Simulation summary

1. TaVO₂(PO₄)₂ (space group #85): r2SCAN volumetric mass density 4.67 g/cm3, formation energy with respect to competing phases 37 meV/atom, crystal binding energy relative to isolated atoms 6.00 eV/atom
2. Lu₉Sc₃Ga₂₀O₄₈ (space group #155): HSE06 calculated min. direct gap 5.27 eV
3. Y3Si5 on Si, Sc first, 1/3 Sn in plane 1, doped to 2.5 × 10²⁰ cm⁻³: PBEsol work per unit area to separate the interface into two free surfaces 2.68 J/m²
4. Zr3Nb2Ga3B (space group P63/mcm): r2SCAN total magnetic moment per atom 0.00 Bohr magnetons per atom
5. ErNi₂As₂ (space group #139): r2SCAN volumetric mass density 9.25 g/cm3, formation energy with respect to competing phases 78 meV/atom, DOS at EF 0.31 per eV per atom
6. Hg3PCl3 (space group R-3m): HSE06 calculated band gap Eg 2.66 eV
7. AcRhSi (space group #198), (110) facet: RPBE DFT-RPBE adsorption energy Ead of molecularly adsorbed N₂ -0.38 eV
8. HgF2 (space group Fm-3m): HSE06 calculated min. direct gap 2.90 eV, calculated band gap with SOC 2.48 eV